DFT-r2SCAN predicts that Ge1 O4 Ti1 (F$\bar{4}$3m) (at p = 4.5 GPa) has a calculated E$_{gap}$ of 5.10 eV.
DFT-r2SCAN predicts that Sb2 Zn3 (Pn$\bar{3}$m) has a mean atomic volume of 24.8 Å3/atom.
LAK predicts that O6 Pb2 Ti1 Zr1 (P4/mmm) (at p = 5 GPa) has a directionally averaged hole effective mass (harmonic mean) of 0.501 m_0.
PBE+D3(BJ) predicts that a two-dimensional structure of Bi4 Ge1 Sn1 Te8 (remark: doubtful) has an E$_{vac}$ − E$_{CBM}$ of 5.02 eV.
PBE+D3(BJ) predicts that CdCl2-type NiCl2 (R-3m) (at 3 GPa) has a largest local spin magnetic moment μ$_{spin}$ of 1.430 μ_B. As measured, NiCl2 (CdCl2 type, R-3m) at ambient pressure has an ordered moment of 2.11 μB (for Ni).
DFT-PBEsol gives ordered GaP$_{0.5}$As$_{0.5}$ (R$\bar{3}$m) (with the lattice vectors of Al$_2$PAs) an in-plane ρλ product of 8.043 10⁻¹⁶ Ω m² and an out-of-plane (c-axis) ρλ product of 8.221 10⁻¹⁶ Ω m².
revPBE+D3(BJ) predicts that Al1 In6 P7 (I$\bar{4}$m2) has a calculated E$_{gap}$ of 1.09 eV.
PET-OMAD-S (machine-learned potential) predicts that ordered In$_{0.75}$Al$_{0.25}$P (R3m) (-2% isotropic strain within the (0001) plane) has a strain energy of 8.828 meV/atom and an average in-plane normal stress (+ tensile, − compressive) of -2.979 GPa.
DFT-PBEsol predicts that SrIn2Se4 (Cccm) has a mean atomic volume of 28.5 Å3/atom.
DFT-PBEsol predicts that ordered CdSe$_{0.5}$Te$_{0.5}$ (Cm) (+2% isotropic strain within the (001) plane) has a directionally averaged hole effective mass (harmonic mean) of 0.136 m_0, a strain energy of 5.344 meV/atom and an average in-plane normal stress (+ tensile, − compressive) of 1.479 GPa.
DFT-PBE gives CoCu3 (Cmmm) (remark: doubtful: it includes the strain energy of another functional's geometry) an E$_{form}$ of 0.13 eV/atom.
DFT-PBEsol predicts that YCu3Se3 (R-3) has an E$_{form}$ of -0.75 eV/atom.